According to HISS, an In vacancy near the interface of Al₂O₃ on cation-terminated In₀.₅Ga₀.₅As(001) (3.3 Å into the In0.5Ga0.5As from interface 2, the lower cation-terminated (001) face of In0.5Ga0.5As against Al2O3, at a site bonded to 4 As, Fermi level at the VBM of In0.5Ga0.5As, against tetragonal In) (remark: one site in one model; the defect moves or rebonds away from this site; not converged with the cell's size; a hybrid's energy for a metal is a doubtful reference; not checked against measurements) has a formation energy of the defect with charge q = +3 of 1.68 eV.
At the DFT (r2SCAN) level, interstitial O near the interface of amorphous Al2O3 on amorphous InGaZnO4 (6.0 Å into the amorphous InGaZnO4 from interface 2, bonded to 2 O at charge +2, bonded to 1 Ga + 3 In + 1 Zn at charge -2, Fermi level at the VBM of amorphous InGaZnO4, against O2 molecules) (remark: one site in one model; includes a wider rearrangement of the stack; not converged with the cell's size; not checked against measurements) shows a formation energy of the defect with charge q = +2 of 0.44 eV and a formation energy of the defect with charge q = -2 of 2.60 eV.